Task: estimate the PBEsol result for the (110) surface of L10 FePt (P4/mmm) (5.7 Å film).
Answer: largest on-site spin moment 3.114 μB